Calculated properties

compound; case; method; remark; 0 K thermochemical limit for the reaction [eV]
the gas-phase dissociative electron attachment e⁻ + TeMe(OSiMe3) → TeMe + OSiMe3⁻; -; B2GP-PLYP-D3(BJ)//ωB97X-D3(BJ); not checked against measurements; -0.13
the gas-phase dissociative electron attachment e⁻ + SeCl(OtBu) → SeCl + OtBu⁻; -; B2GP-PLYP-D3(BJ)//ωB97X-D3(BJ); not checked against measurements; 0.62
gas-phase DI process e⁻ + MoCl₅(C4H8O) → MoCl₄(C4H8O)⁺ + Cl + 2 e⁻; thf: tetrahydrofuran; r2SCAN-D4//ωB97X-D3(BJ); not checked against measurements; 9.82
gas-phase dissociative electron attachment e⁻ + CrO2H(NMe2) → CrO2H + NMe2⁻; -; PBE0-D3(BJ)//ωB97X-D3(BJ); "not checked against measurements; the double hybrid and the other functionals disagree"; 2.73
gas-phase dissociative ionization e⁻ + Hf(OMe)4(PMe3) → Hf(OMe)4 + PMe3⁺ + 2 e⁻; -; ωB97M-V//ωB97X-D3(BJ); not checked against measurements; 8.28
the gas-phase dissociative ionization e⁻ + As(CF3)2 → As(CF3)⁺ (rearranged) + CF3 + 2 e⁻; -; CCSD(T)//ωB97X-D3(BJ); not checked against measurements; 11.14
gas-phase ion-pair formation e⁻ + TeMe(OtBu) → TeMe⁻ + OtBu⁺ (rearranged) + e⁻; -; r2SCAN-D4//ωB97X-D3(BJ); not checked against measurements; 6.35
the gas-phase dissociative electron attachment e⁻ + ScH(NEtMe)2 → Sc(NEtMe)2 + H⁻; -; ωB97M-V//ωB97X-D3(BJ); not checked against measurements; 2.48
the gas-phase dissociative electron attachment e⁻ + AsCl2(hmds) → AsCl(hmds) + Cl⁻; hmds: bis(trimethylsilyl)amido; r2SCAN-D4//ωB97X-D3(BJ); not checked against measurements; -0.36
the gas-phase dissociative electron attachment e⁻ + GaCl2(NiPr2) → GaCl(NiPr2) + Cl⁻; -; PBE0-D3(BJ)//ωB97X-D3(BJ); not checked against measurements; 0.77
the gas-phase dissociative ionization e⁻ + WO2(OtBu)2 → WO(OtBu)2⁺ + O + 2 e⁻; -; r2SCAN-D4//ωB97X-D3(BJ); not checked against measurements; 13.86
gas-phase ion-pair formation e⁻ + TiPh(OMe)3 → Ti(OMe)3⁺ + Ph⁻ + e⁻; -; PBE0-D3(BJ)//ωB97X-D3(BJ); not checked against measurements; 8.49
the gas-phase dissociative electron attachment e⁻ + SiMe3(hfac) → SiMe2(hfac)⁻ + CH3; hfac: hexafluoroacetylacetonato; r2SCAN-D4//ωB97X-D3(BJ); not checked against measurements; -0.41
gas-phase dissociative ionization e⁻ + TaCl3(OiPr)2 → TaCl2(OiPr)2⁺ + Cl + 2 e⁻; -; B2GP-PLYP-D3(BJ)//ωB97X-D3(BJ); not checked against measurements; 9.64
gas-phase dissociative electron attachment e⁻ + Sn(allyl)Me3 → Sn(allyl)Me2⁻ + CH3; -; CCSD(T)//ωB97X-D3(BJ); not checked against measurements; 1.14
electron-impact ionization of the gaseous pyridine adduct of W(CO)₅ with loss of neutral pyridine, giving W(CO)₅⁺ and 2 electrons; py: pyridine; r2SCAN-D4//ωB97X-D3(BJ); not checked against measurements; 10.22
the gas-phase dissociative electron attachment e⁻ + La(vinyl)3 → La(vinyl)2⁻ + C2H3; -; r2SCAN-D4//ωB97X-D3(BJ); not checked against measurements; 2.48
the gas-phase dissociative electron attachment e⁻ + BH(iPr)2 → B(iPr)2 + H⁻; -; r2SCAN-D4//ωB97X-D3(BJ); not checked against measurements; 3.53
gas-phase dissociative electron attachment e⁻ + YCl3(PMe3) → YCl2(PMe3) + Cl⁻; -; B2GP-PLYP-D3(BJ)//ωB97X-D3(BJ); not checked against measurements; 2.31
gas-phase dissociative ionization e⁻ + Zn(dmp)2 → Zn(dmp) + dmp⁺ (rearranged) + 2 e⁻; dmp: 3-dimethylaminopropyl; r2SCAN-D4//ωB97X-D3(BJ); not checked against measurements; 8.21
gas-phase dissociative ionization e⁻ + Ti(NMe2)(OH)2 → Ti(OH)2 + NMe2⁺ (rearranged) + 2 e⁻; -; ωB97M-V//ωB97X-D3(BJ); not checked against measurements; 9.22
gas-phase dissociative ionization e⁻ + Ge(hmds)(OH) → Ge(hmds)⁺ + OH + 2 e⁻; hmds: bis(trimethylsilyl)amido; PBE0-D3(BJ)//ωB97X-D3(BJ); not checked against measurements; 9.88
gas-phase ion-pair formation e⁻ + SiMe2(NMe2) → SiMe2⁻ + NMe2⁺ (rearranged) + e⁻; -; ωB97M-V//ωB97X-D3(BJ); not checked against measurements; 8.20
the gas-phase dissociative electron attachment e⁻ + ScH(NMe2)2 → ScH(NMe2)⁻ + NMe2; -; PBE0-D3(BJ)//ωB97X-D3(BJ); not checked against measurements; 3.12